Calculated properties

At the PET-OMat-S (machine-learned potential) level, HfTiMoPt (space group P4mm) shows a formation energy of -0.6 eV/atom.